Computed values

## ordered Sn$_{0.5}$Ge$_{0.5}$Se (space group Pmc2$_{1}$), temperature: 600 K
r2SCAN+rVV10 results
percentage ratio of third-order to harmonic forces under classical thermal sampling: 30
percentage of the inverse lifetime of heat-carrying phonons due to four-phonon collisions: 22
percentage contribution of tunneling to thermal conductivity: 12

## KErO$_{2}$ (space group R$\bar{3}$m), temperature: 300 K
r2SCAN meta-GGA results
percentage ratio of third-order to harmonic forces under classical thermal sampling: 18
percentage of the inverse lifetime of heat-carrying phonons due to four-phonon collisions: 8
percentage contribution of tunneling to thermal conductivity: 1